DFT results

At the mBEEF level, BaSrPb2O6 (space group Imm2) shows a formation enthalpy of -1.9 eV/atom. At the WC level, Bi1 Cs1 O2 (space group C2/c, No. 15) (remark: doubtful: it includes the strain energy of another functional's geometry) shows a formation enthalpy of -1.3 eV/atom. According to r2SCAN meta-GGA, Lu2 N3 Zr1 (space group P-3m1, No. 164) has a formation enthalpy of -2.1 eV/atom. At the HSE06 hybrid DFT level, B2 Ta1 W2 (space group P4/mbm, No. 127) shows a formation enthalpy of -0.4 eV/atom. According to RPA@r2SCAN, AlB2-type TiB2 (space group P6/mmm) has a formation enthalpy of -1.0 eV/atom. Experiment gives it a formation enthalpy of -324.1 kJ/mol (hexagonal). According to GGA-PBEsol, Be1 Se2 Zn1 (space group Pmn2_1, No. 31) has a formation enthalpy of -0.7 eV/atom. At the PET-MAD-S 1.6 (machine-learned potential) level, ordered Ga0.5In0.5F2 (space group C2/c, No. 15) shows a formation enthalpy of -2.6 eV/atom. At the HSE06 hybrid DFT level, Cu3 Sc2 Ti1 (space group Cmmm, No. 65) (remark: doubtful) shows a formation enthalpy of -0.2 eV/atom. At the r2SCAN meta-GGA level, Al1 O4 Sc1 Zn1 (space group R3m, No. 160) shows a formation enthalpy of -3.0 eV/atom. At the GGA-PBEsol level, Ag1 Au1 Ba1 Ca1 (space group F-43m, No. 216) shows a formation enthalpy of -0.4 eV/atom. At the RPA@r2SCAN level, Ba1 In1 Sb1 (space group P3m1, No. 156) shows a formation enthalpy of -0.8 eV/atom. At the r2SCAN+SOC level, Au4 La1 (space group I4/mmm, No. 139) shows a formation enthalpy of -0.6 eV/atom. According to r2SCAN meta-GGA, Pt1 Se1 Te1 (space group Pmn2_1, No. 31) has a formation enthalpy of -0.2 eV/atom. According to r2SCAN meta-GGA, Zr4C2SbP (space group P-6m2) has a formation enthalpy of -1.1 eV/atom. According to HSE06 hybrid DFT, Fe3 P2 Ti2 (space group R3m, No. 160) has a formation enthalpy of -0.4 eV/atom. According to PET-OMAD-S (machine-learned potential), VCuAl2 (space group P4/mmm) has a formation enthalpy of -0.3 eV/atom. According to RPA@PBEsol, L12 NbRh3 (remark: doubtful: it includes the strain energy of another functional's geometry) has a formation enthalpy of -0.6 eV/atom. At the GGA-PBEsol level, Ti5WZn2 (space group I4/mmm) shows a formation enthalpy of -0.1 eV/atom. At the SevenNet-0 (machine-learned potential) level, C1 Co1 Cu1 La2 (space group P4/mmm, No. 123) shows a formation enthalpy of -0.2 eV/atom. According to HSE06 hybrid DFT, ordered RuGe0.2Si0.8 (space group P4/mmm, No. 123) (remark: doubtful: it includes the strain energy of another functional's geometry) has a formation enthalpy of -0.8 eV/atom. According to GGA-PBEsol, As1 Ga2 In4 P5 (space group P3m1, No. 156) has a formation enthalpy of -0.2 eV/atom. According to r2SCAN meta-GGA, Ir1 La1 N1 Si1 (space group P4/nmm, No. 129) has a formation enthalpy of -1.4 eV/atom. According to BEEF-vdW, In1 Sc1 Te2 (space group R-3m, No. 166) has a formation enthalpy of -0.9 eV/atom. At the r2SCAN+D3(BJ)-ATM level, In1 N3 Sc2 (space group C2/m, No. 12) shows a formation enthalpy of -1.5 eV/atom. At the MACE-MPA-0 (machine-learned potential) level, Co2 Cu5 Ni1 (space group P2/m, No. 10) shows a formation enthalpy of 0.1 eV/atom. According to PET-MAD-S 1.6 (machine-learned potential), La1 N6 Sc5 (space group P-3m1, No. 164) has a formation enthalpy of -2.0 eV/atom. At the PET-MAD-S 1.6 (machine-learned potential) level, Au2 Mg1 Se4 Si1 (space group Pmn2_1, No. 31) shows a formation enthalpy of -0.5 eV/atom. At the MACE-MPA-0 (machine-learned potential) level, Cu1 Eu1 Ge3 (space group I4mm, No. 107) shows a formation enthalpy of -0.4 eV/atom. According to HSE06 hybrid DFT, Ca1 La2 O6 Ti1 (space group C2/m, No. 12) has a formation enthalpy of -3.4 eV/atom. According to r2SCAN+rVV10, Y2Ni6B (space group Fm-3m) has a formation enthalpy of -0.4 eV/atom. According to PET-OMat-S (machine-learned potential), Ag3 Ba1 Y2 (space group P4/mmm, No. 123) has a formation enthalpy of -0.3 eV/atom. At the MACE-MPA-0 (machine-learned potential) level, MgS (space group F-43m) shows a formation enthalpy of -1.4 eV/atom. Experiment gives MgS (Fm-3m) a formation enthalpy of -347 kJ/mol (298 K).